Computed values

## gaseous SiF(NHMe), name: fluoro(methylamido)silicon
G0W0@ωB97X-D3(BJ)//ωB97X-D3(BJ) results
binding energy of occupied level 1 (counted from the highest, with levels of like energy grouped): 9.6 eV
binding energy of occupied level 2 (counted from the highest, with levels of like energy grouped): 10.3 eV
binding energy of occupied level 3 (counted from the highest, with levels of like energy grouped): 13.8 eV
binding energy of occupied level 4 (counted from the highest, with levels of like energy grouped): 14.9 eV
binding energy of occupied level 5 (counted from the highest, with levels of like energy grouped): 15.2 eV
binding energy of occupied level 6 (counted from the highest, with levels of like energy grouped): 15.5 eV

## gaseous AlF, name: aluminium monofluoride
G0W0@ωB97X-D3(BJ)//ωB97X-D3(BJ) results
binding energy of occupied level 1 (counted from the highest, with levels of like energy grouped): 9.7 eV

## gaseous Sc(OMe), name: methoxoscandium
G0W0@ωB97X-D3(BJ)//ωB97X-D3(BJ) results
remark: not checked against measurements
binding energy of occupied level 1 (counted from the highest, with levels of like energy grouped): 6.1 eV
binding energy of occupied level 2 (counted from the highest, with levels of like energy grouped): 10.9 eV
binding energy of occupied level 3 (counted from the highest, with levels of like energy grouped): 15.3 eV
binding energy of occupied level 4 (counted from the highest, with levels of like energy grouped): 15.5 eV
binding energy of occupied level 5 (counted from the highest, with levels of like energy grouped): 22.0 eV
binding energy of occupied level 6 (counted from the highest, with levels of like energy grouped): 30.1 eV

## gaseous InH(OMe), name: hydrido(methoxo)indium
G0W0@ωB97X-D3(BJ)//ωB97X-D3(BJ) results
remark: not checked against measurements
binding energy of occupied level 1 (counted from the highest, with levels of like energy grouped): 8.0 eV
binding energy of occupied level 2 (counted from the highest, with levels of like energy grouped): 9.9 eV
binding energy of occupied level 3 (counted from the highest, with levels of like energy grouped): 10.6 eV
binding energy of occupied level 4 (counted from the highest, with levels of like energy grouped): 11.9 eV
binding energy of occupied level 5 (counted from the highest, with levels of like energy grouped): 12.7 eV
binding energy of occupied level 6 (counted from the highest, with levels of like energy grouped): 14.5 eV

## gaseous AlCl3(py), name: trichloro(pyridine)aluminium
G0W0@ωB97X-D3(BJ)//ωB97X-D3(BJ) results
binding energy of occupied level 1 (counted from the highest, with levels of like energy grouped): 10.9 eV

## gaseous CS2, name: carbon disulfide
G0W0@ωB97X-D3(BJ)//ωB97X-D3(BJ) results
binding energy of occupied level 1 (counted from the highest, with levels of like energy grouped): 10.1 eV
binding energy of occupied level 2 (counted from the highest, with levels of like energy grouped): 13.5 eV
binding energy of occupied level 3 (counted from the highest, with levels of like energy grouped): 14.7 eV
binding energy of occupied level 4 (counted from the highest, with levels of like energy grouped): 16.8 eV

## gaseous CF2Br, name: bromodifluoromethyl radical
G0W0@ωB97X-D3(BJ)//ωB97X-D3(BJ) results
remark: not checked against measurements
binding energy of occupied level 1 (counted from the highest, with levels of like energy grouped): 9.9 eV
binding energy of occupied level 2 (counted from the highest, with levels of like energy grouped): 11.9 eV
binding energy of occupied level 3 (counted from the highest, with levels of like energy grouped): 12.4 eV
binding energy of occupied level 4 (counted from the highest, with levels of like energy grouped): 14.8 eV
binding energy of occupied level 5 (counted from the highest, with levels of like energy grouped): 15.3 eV
binding energy of occupied level 6 (counted from the highest, with levels of like energy grouped): 16.3 eV

## gaseous GaMe2(iPr), name: isopropyldimethylgallium
G0W0@ωB97X-D3(BJ)//ωB97X-D3(BJ) results
binding energy of occupied level 1 (counted from the highest, with levels of like energy grouped): 9.0 eV

## gaseous AlBr3(CO), name: tribromo(carbonyl)aluminium
G0W0@ωB97X-D3(BJ)//ωB97X-D3(BJ) results
binding energy of occupied level 1 (counted from the highest, with levels of like energy grouped): 10.6 eV

## gaseous ZnH(OtBu), name: (tert-butoxo)hydridozinc
G0W0@ωB97X-D3(BJ)//ωB97X-D3(BJ) results
binding energy of occupied level 1 (counted from the highest, with levels of like energy grouped): 9.6 eV

## gaseous NMe3, name: trimethylamine
G0W0@ωB97X-D3(BJ)//ωB97X-D3(BJ) results
binding energy of occupied level 1 (counted from the highest, with levels of like energy grouped): 8.7 eV
binding energy of occupied level 2 (counted from the highest, with levels of like energy grouped): 12.9 eV
binding energy of occupied level 3 (counted from the highest, with levels of like energy grouped): 13.3 eV
binding energy of occupied level 4 (counted from the highest, with levels of like energy grouped): 14.0 eV
binding energy of occupied level 5 (counted from the highest, with levels of like energy grouped): 16.0 eV
binding energy of occupied level 6 (counted from the highest, with levels of like energy grouped): 16.1 eV

## gaseous PO(OMe)2, name: dimethoxooxophosphorus
G0W0@ωB97X-D3(BJ)//ωB97X-D3(BJ) results
remark: not checked against measurements
binding energy of occupied level 1 (counted from the highest, with levels of like energy grouped): 9.1 eV
binding energy of occupied level 2 (counted from the highest, with levels of like energy grouped): 11.4 eV
binding energy of occupied level 3 (counted from the highest, with levels of like energy grouped): 11.7 eV
binding energy of occupied level 4 (counted from the highest, with levels of like energy grouped): 12.0 eV
binding energy of occupied level 5 (counted from the highest, with levels of like energy grouped): 12.8 eV
binding energy of occupied level 6 (counted from the highest, with levels of like energy grouped): 13.2 eV